formula; space group; system; theory; result
Mo3SSe3Te2; Cm, #8; -; PBE+D3(BJ); harmonic average of the effective mass of holes over crystal directions 1.156 m_0
Mg5CdSSe2Te3; Cm, #8; -; GGA-PBE; "harmonic average of the effective mass of holes over crystal directions 0.535 m_0; excess enthalpy over a mechanical mixture of Cm Cd6SSe2Te3 and Cm Mg6SSe2Te3 18.50 meV/atom"
Au3NbSe2S2; Cmm2; -; GGA-PBE; "harmonic average of the effective mass of holes over crystal directions 0.480 m_0; G_VRH 17.91 GPa; Hill-averaged Young's modulus 45.60 GPa; highest Gamma-point phonon wavenumber of the calculated cell 361.2 cm-1"
InTe; P-6m2; sheet, 2 layers; SCAN; harmonic average of the effective mass of holes over crystal directions 1.893 m_0